DFT results

Task: estimate the r²SCAN result for O4 Pd1 Sc2 (#2).
Answer: calculated band gap E_g 1.54 eV

Task: estimate the r2SCAN+rVV10 result for Bi4 Sn2 Te9 (#164) (spin-paired calculation).
Answer: calculated band gap E_g 0.00 eV

Task: estimate the r²SCAN result for AlMo2N5 (P-3).
Answer: calculated band gap E_g 0.28 eV

Task: estimate the r2SCAN+rVV10 result for Cr1 S1 Se3 Ti1 Zn1 (#76).
Answer: calculated band gap E_g 0.00 eV

Task: estimate the r2SCAN+rVV10 result for Fe2SeS2 (Pmmn).
Answer: calculated band gap E_g 0.44 eV

Q: What does r2SCAN+U give for Co3MnF12 (P-1)?
A: The calculated band gap E_g is 1.22 eV.

Q: What does HSE06 give for Ge1 Mn3 Te1 (#129)?
A: The calculated band gap E_g is 0.86 eV.

Q: What does r²SCAN give for SrInGaO4 (Pmn21)?
A: The calculated band gap E_g is 2.90 eV.

Task: estimate the r²SCAN result for N5 Sc3 W1 (#166).
Answer: calculated band gap E_g 1.15 eV

Q: What does HSE06 give for brannerite-type MgV2O6 (#12)?
A: The calculated band gap E_g is 4.16 eV.

Task: estimate the r2SCANh result for As1 Co1 Mn1 (#216).
Answer: calculated band gap E_g 0.00 eV

Task: estimate the r2SCAN+U result for La2 Mn1 Ni1 O6 (#190).
Answer: calculated band gap E_g 2.14 eV
In experiments on La2 Mn1 Ni1 O6 (phase not stated), the band gap is 1.08 eV (direct).

Task: estimate the HSE06 result for Ti2GeO6 (Ibam).
Answer: calculated band gap E_g 5.67 eV

Task: estimate the HSE06 result for B3 C10 N3 (#8).
Answer: calculated band gap E_g 0.73 eV

Q: What does r2SCAN+U give for Ca1 Cu4 Mn2 O8 (#139)?
A: The calculated band gap E_g is 0.39 eV.

Task: estimate the r²SCAN result for B1 Ga2 Mo1 (#129).
Answer: calculated band gap E_g 0.00 eV

Task: estimate the r²SCAN result for Ba3 Fe1 N5 W1 (#12).
Answer: calculated band gap E_g 1.25 eV

Task: estimate the HSE06 result for NbNSe (Pmmn).
Answer: calculated band gap E_g 0.05 eV

Q: What does r2SCAN+rVV10 give for Al1 Fe2 S5 Sb1 (#4)?
A: The calculated band gap E_g is 0.22 eV.

Q: What does r²SCAN give for Cu1 O4 Sc2 (#13)?
A: The calculated band gap E_g is 1.51 eV.

Task: estimate the r²SCAN result for B6 W1 (#166).
Answer: calculated band gap E_g 0.00 eV

Task: estimate the GW (G0W0@r2SCAN) result for S6 Sc1 Tm3 (#12) (remark: 4f levels left out).
Answer: calculated band gap E_g 3.02 eV

Q: What does HSEsol give for Cl9 Cs4 I3 Sb2 (#99)?
A: The calculated band gap E_g is 0.72 eV.

Task: estimate the HSE06 result for Li2 O7 Se2 (#2).
Answer: calculated band gap E_g 5.56 eV